First-principles data

crystal & theory & remark & log10 k_f(200 °C) in s⁻¹ & log10 k_f(300 °C) in s⁻¹ & log10 k_f(400 °C) in s⁻¹ & log10 of the site-normalized backward rate constant in s⁻¹ at unit coverages, 300 °C & log10 of the reaction probability per gas-surface collision at 300 °C \\
\hline
the reaction cyclo[C(CO)CHCHCHCH]* → cyclo[CCHCHCHCH]* + CO* on Rh(100) & harmonic transition-state theory on rev-vdW-DF2 & this method missed its lab check on barriers & 5.4 & 6.8 & 7.9 & 4.6 & 0.0 \\